DFT results

When Cd2SnGeAs4 (I-42m) is calculated with r2SCAN+rVV10, the modulus of rigidity is 25.7 GPa, the modulus of elasticity is 67.5 GPa, the Poisson ratio (ν) is 0.31, the mass density is 5.62 g/cm3, the bulk modulus under hydrostatic loading is 60.1 GPa and the universal anisotropy factor AU is 0.63.
When Y8Si3AsTe3 (No. 166) is calculated with r2SCAN+rVV10, the modulus of rigidity is 41.0 GPa, the modulus of elasticity is 101 GPa, the Poisson ratio (ν) is 0.23, the mass density is 4.93 g/cm3, the bulk modulus under hydrostatic loading is 62.7 GPa and the universal anisotropy factor AU is 0.74.
When Nb3S5 (No. 1) is calculated with r2SCAN meta-GGA, the modulus of rigidity is 62.1 GPa, the modulus of elasticity is 151 GPa, the Poisson ratio (ν) is 0.22, the mass density is 4.95 g/cm3, the bulk modulus under hydrostatic loading is 85.8 GPa and the universal anisotropy factor AU is 0.30.
When Y3Ga4Al7 (No. 12) is calculated with r2SCAN meta-GGA, the modulus of rigidity is 45.4 GPa, the modulus of elasticity is 115 GPa, the Poisson ratio (ν) is 0.27, the mass density is 4.65 g/cm3, the bulk modulus under hydrostatic loading is 83.2 GPa and the universal anisotropy factor AU is 0.50.